Simulation summary

| crystal | symmetry | case | functional | ¹¹⁵In nuclear quadrupole coupling constant [MHz] | atomic spin population (Voronoi partitioning) [electrons] |
|---|---|---|---|---|---|
| bixbyite In2O3 | Ia-3 | Ga on In's site, charge +1, spin 1/2, on the In site with 6 O at a mean 2.18 Å, about C1 symmetry, nucleus: In with 6 O at 2.11 to 2.34 Å, 2.34 Å from the atom with the most spin | r2SCAN on HSE06 geometries | 180 | -0.004 |
| InGaZnO$_4$ | P2/m | $\mathrm{Hf_{In}}$–$\mathrm{V_{In}}$ center, Ga and Zn ordered in rows, charge -1, spin 1/2, on the In site with 6 O at a mean 2.19 Å and the In site with 6 O at a mean 2.19 Å, about C1 symmetry, nucleus: In with 6 O at 2.10 to 2.26 Å, 2.23 Å from the atom with the most spin | DD-PBE0 on HSE06 geometries | 161 | -0.005 |